First-principles data

Cd4ZnS5 (I-4m2)
functional: BEEF-vdW
volume: 25.3 Å³/atom

NbWRuNi5 (Pmm2), -3% biaxial strain in the (001) plane
functional: r2SCAN meta-GGA
volume: 12.0 Å³/atom